DFT results

At the DFT-r2SCAN level, tetragonal CdZn$_{2}$S$_{2}$Se(100) surface (I$\bar{4}$m2, tetragonal) (t$_{film}$ = 9.9 Å) shows an electron affinity of 3.84 eV.

At the LAK level, carbon substituting for nitrogen (site 3 of 3) in rhombohedral ordered Hf$_{0.2}$Ti$_{0.8}$N (R$\bar{3}$m, rhombohedral) (with 20% carbon) shows a DOS near E$_{F}$ (about ±0.4 eV) of 0.363 states/eV per atom.

At the DFT-PBE level, the (110) surface of Sc2GaAlN4 (P4/mmm) (6.5 Å film) shows an electron affinity of 3.49 eV.

According to DFT (LDA), the (110) surface of rock-salt TiN (Fm-3m) (7.5 Å film) (remark: doubtful: it includes the strain energy of another functional's geometry) has a specific surface energy of 3.38 J/m².

According to DFT-PBE, the (10-10) surface of SiPb (P63mc) (15.3 Å film) has a specific surface energy of 0.50 J/m².

According to DFT (LDA), orthorhombic Sr$_{2}$PdO$_{3}$(010) surface (Immm, orthorhombic) (t$_{film}$ = 7.9 Å) has an ionization potential (IP) of 3.65 eV.

At the DFT-PBE level, monoclinic PtNiGeSi(010) surface (P2$_{1}$/m, monoclinic) (t$_{film}$ = 3.6 Å) shows a work function φ of 4.52 eV.

At the DFT (LDA) level, trigonal ZrMoCN(11$\bar{2}$0) surface (P3m1, trigonal) (t$_{film}$ = 6.0 Å) shows an average distance from each atom to its closest neighbor of 2.063 Å, an extent of the slab's atomic coordinates along the surface normal of 4.670 Å and a shortest interatomic distance of 1.968 Å.

According to DFT-HSE06, the (110) surface of hawleyite (cadmium sulfide) (t$_{film}$ = 12.4 Å) has a calculated E$_{g}$ of 2.58 eV. When bulk CdS (sphalerite, F-43m) is measured, the band gap is 2.42 eV (298 K).

According to HSE06@PBE, a neutral silicon vacancy defect in rhombohedral Zr$_{3}$Si$_{3}$N$_{8}$ (R3, rhombohedral) (28 atoms per supercell) has a calculated energy separation between the highest filled and lowest empty states of 1.642 eV.

According to DFT (LDA), a sheet of Sb2S3 has an ionization potential (IP) of 5.41 eV.

According to DFT-PBE, rhombohedral ZnSiN$_{2}$ (zinc silicon nitride) (R3m, rhombohedral) has a second-order elastic constant C$_{13}$ of 80.66 GPa, a second-order elastic constant C$_{33}$ of 340.5 GPa and a second-order elastic constant C$_{44}$ of 75.72 GPa.

According to DFT-PBE, orthorhombic HfPtSi$_{2}$(100) surface (Pmn2$_{1}$, orthorhombic) (t$_{film}$ = 6.2 Å) has a work function φ of 4.37 eV.

At the PET-OMat-S (machine-learned potential) level, a neutral Nb vacancy in ilmenite-type LiNbO3 (R-3) (40-atom cell, from the pure elements) shows a formation energy E$_{f}$ of 15.18 eV.

At the DFT-PBE level, rhombohedral LiCo$_{3}$Fe$_{3}$Si$_{2}$Ge$_{2}$ (R3m, rhombohedral) shows an atomic volume of 12.1 Å^3/atom.

At the DFT-PBE level, a neutral indium vacancy defect (site 3 of 4) in monoclinic In$_{4}$AlPAs$_{4}$ (Cm, monoclinic) (30-atom cell, μ$_{i}$ = μ$_{i}$(pure element)) (remark: doubtful) shows a formation energy E$_{f}$ of 3.76 eV.

According to MACE-MPA-0 (machine-learned potential), orthorhombic Ti$_{2}$Mo$_{2}$CN$_{3}$(100) surface (Imm2, orthorhombic) (t$_{film}$ = 7.2 Å) has a specific surface energy of 2.10 J/m².

At the PBE+D3 level, the (0001) surface of rhombohedral Ag (silver) (R$\bar{3}$m, rhombohedral) (t$_{film}$ = 4.7 Å) shows a work function φ of 4.41 eV. In the lab, Ag (Fm-3m) shows a work function of 4.52 eV.

According to HSE06@PBE, the (001) surface of tetragonal SnF$_{2}$ (stannous fluoride) (P4$_{1}$2$_{1}$2, tetragonal) (t$_{film}$ = 6.3 Å) has a calculated E$_{g}$ of 3.83 eV.

At the SCAN level, As substituting for S (site 3 of 4) in NbW3S8 (Pmm2) (1 in 16) (remark: doubtful) shows a DOS near E$_{F}$ (about ±0.4 eV) of 0.332 states/eV per atom.

At the DFT (LDA) level, ferroelectric orthorhombic zirconia(010) surface (t$_{film}$ = 15.2 Å) shows an ionization potential (IP) of 7.17 eV.

According to PBEsol+U, orthorhombic ordered Cd$_{0.5}$Zn$_{0.5}$Se(010) surface (Pmc2$_{1}$, orthorhombic) (t$_{film}$ = 7.2 Å) has an electron affinity of 4.08 eV.

According to PBE+D3(BJ), Hg3B2O6 (R-3c) has a conduction-band effective mass of 1.48 m_e.

At the RPBE level, rhombohedral Mg$_{2}$LaTaO$_{6}$(11$\bar{2}$0) surface (R$\bar{3}$, rhombohedral) (t$_{film}$ = 11.1 Å) shows an ionization potential (IP) of 5.44 eV.

At the PW91 level, trigonal Fe$_{2}$Ni(10$\bar{1}$0) surface (P$\bar{3}$m1, trigonal) (t$_{film}$ = 10.1 Å) shows a calculated E$_{g}$ of 0.00 eV.

At the DFT (LDA) level, a neutral lanthanum vacancy defect in monoclinic LaYO$_{3}$ (lanthanum yttrium oxide) (P2$_{1}$/m, monoclinic) (30 atoms per supercell) shows a calculated widest band gap in the vicinity of the Fermi level of 3.908 eV and a calculated energy separation between the highest filled and lowest empty states of 0.000 eV.

According to PET-OMat-S (machine-learned potential), monoclinic ordered NiGe$_{0.25}$Si$_{0.75}$ (Pm, monoclinic) has an E$_{f}$ of -0.42 eV per atom.

According to DFT-r2SCAN, nitrogen substituting for carbon (next to 3 Ti and 3 V) in trigonal Ti$_{3}$VAl$_{2}$C$_{2}$ (P3m1, trigonal) (with 12.5% nitrogen) has a cell parameter a of 3.000 Å, a c-axis length of 13.58 Å, a ⟨d$_{NN}$⟩ (dopant site, 6-fold coordination) of 2.062 Å and a volume change per atom of -0.581 %.

According to PBE0@PBE, a free-standing 2D crystal of monoclinic ordered W$_{0.5}$Mo$_{0.5}$Te$_{2}$ (C2/m, monoclinic) (1-layer-thick film) has a calculated E$_{g}$ of 2.26 eV.

At the DFT-PBEsol level, cubic NiS (nickel(II) sulfide) (Fm$\bar{3}$m, cubic) shows a cell parameter a of 4.655 Å, a density of 5.978 g/cm³, an average distance from each atom to its closest neighbor of 2.327 Å and a shortest interatomic distance of 2.327 Å. Measurements on NiS (rhombohedral, R3m) find a density of 5.374 g/cm³ (calculated from X-ray cell).

According to MACE-MPA-0+D3(BJ) (machine-learned potential), CuPt-ordered InAlP2 (R3m) has an atomic volume of 22.9 Å^3/atom.

According to rVV10, a free-standing 2D crystal of orthorhombic ordered GeS$_{0.5}$Se$_{0.5}$ (Pmc2$_{1}$, orthorhombic) (4 layers thick) has an energy of cleavage of 0.51 J/m².